Calculated properties

- gas-phase oxidative addition Rh(EtCp) + HI → RhH(EtCp)I: ωB97M-V//ωB97X-D3(BJ) (remark: this method missed its lab check on transition metals' reaction enthalpies) enthalpy change from reactants to products at 298 K -224.3 kJ/mol, ΔG_rxn (100 °C, 1 bar) -162.8 kJ/mol, ΔG_rxn (200 °C, 1 bar) -145.7 kJ/mol, ΔG_rxn (300 °C, 1 bar) -128.7 kJ/mol, ΔG_rxn (400 °C, 1 bar) -111.6 kJ/mol
- In atom inserted into amorphous La2Si2O7, defect charge +1, E_F at mid-gap, mean over cells (lowest-energy site in each): HSE06 on r2SCAN geometries (remark: not checked against measurements; a learned potential made the glass) formation energy with μ_In set to the energy of an isolated In atom -1.55 eV
- β-gallium oxide, Be(Ga)-V(O) complex, CN(Ga site) = 4 O at 1.84 Å on average, CN(O site) = 3 Ga at 1.91 Å on average, total moment 1 μ_B in the 0 charge state and 0 μ_B in the -1 charge state, using the metastable structure of the -1 charge state: DD-r2SCAN (remark: one charge is never the lowest (negative U); such values missed their lab check) vertical absorption energy for exciting an electron from the defect at charge -1 to the conduction band 2.98 eV
- bare NiO(100), etch step *OH + *OH → *O + H2O(g) (H2O forming from OH and a neighbouring OH; once the site has reacted with 2 HBr), 1.38 nm² cell: transition-state theory on r2SCAN+rVV10 (remark: not checked against measurements; no Hubbard U; the initial surface may have a lower form) log10(k/s⁻¹) for barrier crossing at 25 °C -14.4, log10(k/s⁻¹) for barrier crossing at 250 °C -2.5, log10(k/s⁻¹) for barrier crossing at 600 °C 3.8
- LaCl3(10-10), reaction La(Me2amd)* + Cl* + H(Me2amd)(g) → La(Me2amd)2* + HCl(g) (Me2amd = N,N'-dimethylacetamidinate) at a top La atom (originally bonded to 8 Cl), 1.96 nm² surface cell: rev-vdW-DF2//r2SCAN+rVV10 (remark: not checked against measurements) energy change on ligand uptake 0.47 eV
- F/Si(100)-(2×1) (1 ML, one F per dimer atom), C atom (in C6H15O3Si; bonded to 2 H, O and C; one of 3 alike) of reacted Si(OEt)4 (split into C6H15FO3Si (with F from the slab, with no bond to the surface) and C2H5O (on Si)), surface coverage 0.85 nm⁻²: r2SCAN ΔSCF on r2SCAN+rVV10 geometries (remark: its lab check passed, but had no case like this; other products may be lower) binding energy E_b of the carbon 1s level with respect to the vacuum level of the surface without adsorbates (calibrated to one measured line) 292.07 eV
- AlCl3 adsorbed on Al/Sc-terminated Al3Sc(111) precovered with 2.5 (MeCp) per nm², surface cell area 2.03 nm²: rev-vdW-DF2 (remark: this method missed its lab check on clean surfaces; the surface itself rearranges; the layer rearranges into a higher form than its reference, and a lower one may exist; an adsorbed state may be short-lived; it may split as it lands; may include a further rebuilding of the surface; the clean surface's cell may differ in width) E_ads − E_ads(clean surface), positive if weaker 0.44 eV
- vacancy-compensated Gd-doped Pca2₁ HfO2, Gd on 12.5% of cation sites and vacancies on 3.12% of O sites, ε = -2% (biaxial), (111) film, Hf28Gd4O62 SQS supercell, uniform P reversal, oxygen moving across the cation planes via a Pbcm structure: PBEsol (remark: not checked against measurements) energy barrier for polarization reversal 176.8 meV per formula unit, energy difference between the reversed and initial states at fixed dopant positions 26.2 meV per formula unit, P_sp (half the switching charge along c) 72.2 μC cm⁻²
- Ru (ruthenium) (space group P6_3/mmc), ordered substitutional alloy with Mn occupying 1/16 of the Ru sites, neutral Ru15Mn supercell, space group P-6m2, uniaxial tension along [0001], all other stress components relaxed: r2SCAN ε_trans (⊥ load, ⊥ [2-1-10]) at ε_axial = +1% -0.2 %, ε_trans (⊥ load, ⊥ [2-1-10]) at ε_axial = +2.5% -0.5 %, ε_trans (⊥ load, ⊥ [2-1-10]) at ε_axial = +5% -0.9 %, ε_trans (⊥ load, ⊥ [2-1-10]) at ε_axial = +7.5% -1.2 %, ε_trans (⊥ load, ⊥ [2-1-10]) at ε_axial = +8.8% -1.4 %, ε_trans (⊥ load, ⊥ [2-1-10]) at ε_axial = +10% -1.6 %
- 2H-phase MoS2 (P63/mmc) with 2.08% N-for-S substitution (dopant concentration 7.7×10²⁰ cm⁻³), periodically doped bulk layered solid, neutral dopants, cell held at the pristine r2SCAN+rVV10 size and shape, no spin-orbit interaction: LAK on r2SCAN+rVV10 geometries (remark: the same calculation in HSE06 missed its lab check; the mass is rough, as the band is strongly mixed) hole optical mass 0.981 m0, bare free-carrier plasmon energy 1.04 eV
- the gas-phase silylation Ni(tmeda)Cl2 + SiH4 → Ni(tmeda)(SiH3)Cl + HCl, tmeda: tetramethylethylenediamine: ωB97M-V//ωB97X-D3(BJ) Eckart tunneling correction factor at 100 °C for the highest transition state on the triplet path 1, Eckart tunneling correction factor at 200 °C for the highest transition state on the triplet path 1, Eckart tunneling correction factor at 300 °C for the highest transition state on the triplet path 1, Eckart tunneling correction factor at 400 °C for the highest transition state on the triplet path 1
- a bilayer of GaSe-type GaInS2 (S-In-Ga-S from the bottom) on HfSe2 in AbC BaaB stacking, sites lettered from the bottom, anions in capitals, strained to a common lattice: LDA (remark: not checked against measurements) vacuum-aligned VBM (upper-side vacuum) -5.260 eV, E_CBM − E_vac (top side) -5.023 eV
- germanium-I, Cr(Ge), at the measured lattice, charge -1, spin 3/2, about C3v symmetry, nucleus: Ge with 4 Ge at 2.45 to 2.46 Å, 3.97 Å from the atom with the most spin, mean of 6 alike: r2SCAN on HSE06 geometries (remark: may be spin-contaminated; sensitive to the k-mesh) site spin magnetisation (Voronoi-cell integration) -0.011 electrons
- α-cristobalite SiO2(101) with 4.9 single silanols per nm², N atom (in a molecule with no bond to the surface; bonded to 2 C and Si; accepting an H bond from O; one of 2 alike) of intact adsorbed SiH2(NMe2)2, coverage 0.61 per nm²: HSE06 ΔSCF on r2SCAN+rVV10 geometries (remark: its lab check passed, but had no case like this) binding energy E_b of the nitrogen 1s level with respect to the vacuum level of the surface without adsorbates (calibrated to one measured line) 404.72 eV
- reaction Ir(C2H4)2(acac)(g) → Ir(s) + C2H4(g) + 5/2 C2H2(g) + 2 CO(g) + 3 H2(g), acac: acetylacetonate: RPBE//rev-vdW-DF2 (remark: this method missed its lab check, putting depositions too far uphill) electronic energy change of the reaction, ΔE 7.53 eV, Gibbs free energy of reaction at 200 °C and 1 bar partial pressure of each gas 1.23 eV, Gibbs free energy of reaction at 300 °C and 1 bar partial pressure of each gas 0.13 eV, Gibbs free energy of reaction at 400 °C and 1 bar partial pressure of each gas -0.97 eV
- gas-phase reaction AlMe2(O2CH) → AlMe2 + O2CH: a collision-limit estimate on CCSD(T)//PBE0-D3(BJ) (remark: not checked against measurements; a large T1 diagnostic; the program warned about an electronic state) log10(k∞,max/s⁻¹) at 200 °C -45.7, log10(k∞,max/s⁻¹) at 300 °C -34.4, log10(k∞,max/s⁻¹) at 400 °C -26.4